First-principles data

1. hydroxylated α-Al2O3(0001) slab carrying 15.3 bridging OH groups per square nanometer of surface, reacted Ga2Cl6 (split into 2 × Cl3Ga (on O)), coverage 0.73 per nm²: r2SCAN on r2SCAN+rVV10 geometries (remark: other products may be lower) ΔE_vac relative to the adsorbate-free surface 1.92 eV
2. gas-phase protolysis of the titanium complex Ti(N(CH3)2)4 by H2O2 to give Ti(N(CH3)2)3(OOH) + HN(CH3)2: transition-state theory with Eckart tunneling on r2SCAN-D4//ωB97X-D3(BJ) (remark: the same calculation in ωB97M-V missed its lab check on rates; part of the path wasn't followed, so the barrier may be higher; overstated, as the saddle lies below the reactants) log10 of the bimolecular rate constant in cm³/(molecule·s) at 100 °C (high-pressure limit) -11.2, log10 of the bimolecular rate constant in cm³/(molecule·s) at 200 °C (high-pressure limit) -12.0, log10 of the bimolecular rate constant in cm³/(molecule·s) at 300 °C (high-pressure limit) -12.5, log10 of the bimolecular rate constant in cm³/(molecule·s) at 400 °C (high-pressure limit) -12.8
3. polar orthorhombic Hf0.5Zr0.5O2 (space group 29) with cation-site Sc at 12.5% and compensating O vacancies on 3.12% of the O sublattice, clamped to the polar phase's (111) plane at 0% biaxial strain, in its own lowest orientation, one quasi-random Hf14Zr14Sc4O62 cell: PBEsol (remark: not checked against measurements) calculated VBM–CBM gap (counting any defect levels) 3.64 eV
4. NiCl2 (10-14), ligand transfer Cl* + Ga(CH3)3 → CH3* + GaCl(CH3)2, which hands CH3 to a top Ni atom (originally bonded to 5 Cl), 1.44 nm² cell: RPBE//r2SCAN+rVV10 (remark: r2SCAN+rVV10 missed its lab check on barriers; a higher saddle may lie on the way; a lower path may exist; its electronic state is in doubt; the saddle may be that of another motion) ΔE‡ relative to the adsorbed state 0.48 eV, energy of the TS referenced to the separated reactants 0.89 eV, E_TS − E_products(ads) 0.05 eV
5. amorphous indium gallium zinc oxide with an atomic ratio of In:Ga:Zn = 1:4:1, O atom (bonded to 3 Ga; 3.29 Å from the defect) at interstitial H (charge +1; as a hydroxyl; nearest metals Ga at 2.5 Å, Ga at 2.5 Å, Ga at 2.8 Å, Ga at 2.8 Å and In at 3.0 Å): LAK on r2SCAN geometries (remark: such values missed their lab check; a learned potential made the glass) ¹⁷O NMR quadrupolar coupling parameter C_Q 5.00 MHz
6. amorphous Ga-Zn oxide (Ga:Zn = 1:2), O atom (bonded to 1 Ga and 3 Zn; 2.67 Å from the defect) at an O vacancy holding one H (charge -1; as H on metal; the missing O was bonded to 4 Zn; nearest metals Zn at 1.8 Å, Zn at 1.8 Å, Zn at 2.0 Å, Zn at 2.2 Å and Ga at 3.1 Å): r2SCAN (remark: such values missed their lab check; a learned potential made the glass; it may ionize in a larger cell; metals trap two of the electrons, and in HSE06 such forms are almost never as stable as charge +1) ¹⁷O NMR quadrupolar coupling parameter C_Q -4.25 MHz, EFG tensor asymmetry 0.24
7. Pt(MeCp)Me3 adsorbed on bare β-Si3N4(0001), coverage 0.67 per nm², intact: rev-vdW-DF2//r2SCAN+rVV10 (remark: not checked against measurements; partly dissociated, with a bond stretched by over 18%; the surface is metastable, as it has a lower form; at best metastable, as a reacted form is lower in r2SCAN+rVV10) electronic adsorption energy ΔE_ads, exothermic negative -2.07 eV
8. diffusion of the pair of substitutional Sn and a vacancy on Al sites along the Σ5 (310)[001] symmetric tilt grain boundary in CsCl-type IrAl: r2SCAN (remark: not checked against measurements) migration barrier along [001] 2.18 eV, migration barrier along [1-30] 4.92 eV, lowest-direction migration energy relative to bulk -0.36 eV, migration barrier in the easiest direction minus the bulk's, plus the segregation energy -2.01 eV
9. Rh at the fcc Cu Σ5 (310)[001] symmetric tilt GB, one solute atom per 0.81 nm²: RPBE (remark: only its sign in r2SCAN was checked against measurements) Rice-Wang ΔW_sep per solute, most favorable free-surface site on either side of the fracture (< 0 embrittling) 0.15 eV
10. cubic silicon (Fd-3m), rhenium on the silicon site at the undissociated 60° dislocation, Burgers vector 1/2⟨110⟩, line along ⟨110⟩, glide plane (111), core structure: glide set, with a 5/7 ring and its core atoms paired along the line, one defect per 15.4 Å of line: r2SCAN (remark: this method missed its lab check; the clean dislocation would itself be charged) binding energy to the dislocation in charge state -1 (positive = attractive) 0.91 eV
11. CH3CH(CH2)CH3 elimination from Al(CH3CH(CH2)CH3)3* to Al(CH3CH(CH2)CH3)2* + CH3CH(CH2)CH3* on Al/Sc-terminated Al3Sc(111) with an I precoverage of 5.4 per nm², 2.03 nm² cell: harmonic transition-state theory on rev-vdW-DF2 (remark: this method missed its lab check on clean surfaces' barriers; the saddle has no imaginary mode on a rigid slab; any barrier to entering the layer is left out; may be too fast, as any rise to the separated fragments isn't counted) log10(s_r) at 300 °C, with s_r the reactive sticking coefficient without blocking by the layer -8.3
12. interstitial H in amorphous Sn-Zn oxide (Sn:Zn = 1:2): HSE06 (remark: a learned potential made the glass; not checked against measurements; in r2SCAN it would probably ionise first at some sites) standard deviation over sites of the lowest single-hop migration barrier for H moving between metal atoms, charge state -1 0.37 eV
13. AlSb (space group F-43m) doped with 2.7×10²⁰ cm⁻³ Zn occupying 1.56% of the Al sublattice, periodic array of neutral dopants, at the undoped r2SCAN+rVV10 lattice, no spin-orbit coupling: TASK on r2SCAN geometries (remark: not checked against measurements) Fermi level position below the VBM in a rigid-band model of the undoped host with the same number of holes 0.115 eV, density of states at E_F with the host bands unperturbed and E_F shifted to give the same hole concentration 3.5e+21 per eV per cm³
14. amorphous In-Ga-Zn oxide (In:Ga:Zn = 3:2:1), In atom (bonded to 5 O at 2.00 to 2.24 Å), defect-free, quenched sample 6: r2SCAN (remark: such values missed their lab check, which had only other elements; a learned potential made the glass) ¹¹⁵In NQCC (C_Q) -348 MHz, EFG tensor asymmetry 0.52
15. single Bi adatom on the Ru(0001) surface: RPBE (remark: the same calculation in r2SCAN+rVV10 missed its lab check on metal adatoms) E_b of the adatom relative to the free atom (negative = bound) -3.604 eV
16. hexagonal palladium silicide (P-62m), Fe2P-type structure, in shear on (0001) along [-12-10], other stresses relaxed: r2SCAN change in volume when sheared to 15.4% strain 3.1 %, change in volume when sheared to 17.5% strain 3.8 %, change in volume when sheared to 21% strain 5.0 %
17. WSi2 (I4/mmm), W-Si divacancy: r2SCAN + transition-state theory with r2SCAN vibrations (remark: this method missed its lab check on diffusion in compounds; a lower path may exist; uses lower magnetic states in which it wasn't relaxed; an unusually large prefactor, for which the harmonic approximation is untested) base-10 logarithm of the c-axis defect diffusivity in cm²/s at 300 °C -49.4
18. gas-phase dissociation IrCp(CO)(thf)⁺ → IrCp(thf) + CO⁺, thf: tetrahydrofuran: ωB97M-V//ωB97X-D3(BJ) (remark: not checked against measurements; a ground state's spin is unsure) dissociation energy at 0 K 11.10 eV
19. Mo(110) with no preadsorbed species, band of the skeletal bend at CH bonded to two C and Ru (mixed with the bend of CH bonded to two C and Ru; skeletal bend at Ru bonded to five C and four Mo; the higher in wavenumber of 2 such; 2 modes per cell) at the reacting site after the step RuCp2 → Ru(C5H5)* + C5H5*, 1.1 nm² cell: PBEsol (remark: such values missed their lab check in r2SCAN+rVV10; the product may have lower forms) mean harmonic wavenumber weighted by IR intensity 803 cm⁻¹
20. hydroxylated wurtzite ZnO(0001), with 5.6 bridging OH per nm², N atom (in C8H24N4Ta; bonded to 2 C and Ta, and to Zn of the surface) of the adsorbed product of the step O-H* + Ta(NMe2)5 → O-Ta(NMe2)4* + HNMe2, coverage 0.92 per nm²: r2SCAN+rVV10 (remark: the slab has an unscreened polarization field; the product may have lower forms) nitrogen–carbon bond length 1.46 angstrom, nitrogen–tantalum bond length 2.38 angstrom, N–Zn(surf) bond length 2.01 angstrom, height above the topmost non-hydrogen atom of the adsorbate-free surface 0.9 angstrom
21. a bilayer of GaSe-type GaInSe2 (Se-In-Ga-Se from the bottom) on ZrSe2 in AbC BccB stacking, sites lettered from the bottom, anions in capitals, strained to a common lattice: rev-vdW-DF2 with spin-orbit coupling (remark: not checked against measurements) calculated VBM–CBM gap 0.43 eV
22. SiH3 adsorbed on the Si-terminated TaSi2(10-12) surface pre-covered by 6.5 I nm⁻², 1.53 nm² cell: RPBE//rev-vdW-DF2 (remark: the same calculation in rev-vdW-DF2 missed its lab check on clean surfaces; the surface itself rearranges; the layer rearranges into a higher form than its reference, and a lower one may exist; an adsorbed state may be short-lived; the search may have missed a lower arrangement of the layer) ΔE_form (ref. SiH4(g) and H2(g)) 1.28 eV, ΔΔE_ads vs. clean surface (positive = weaker binding) 1.65 eV
23. conversion of TiF4* + Si* to TiF3* + SiF* over Ti5Si3(0001) with a mixed Si–Ti termination: rev-vdW-DF2 (remark: this method missed its lab check; the program warned about an electronic state; a lower path, on which other bonds change too, may exist) activation energy E_a (reference: reactants adsorbed separately) 1.35 eV
24. wurtzite aluminum nitride, Mg-vacancy pair (MgAl–VAl), charge 0, spin 1, about Cs symmetry, nucleus: Al with 4 N at 1.83 to 1.89 Å, 1.89 Å from the atom with the most spin, mean of 2 alike: r2SCAN on HSE06 geometries (remark: the ground state is unsure; may be spin-contaminated; the isotropic part lacks core polarization) ²⁷Al Fermi contact coupling A_iso -14.2 MHz, b(²⁷Al) = (A_∥ − A_iso)/2 0.51 MHz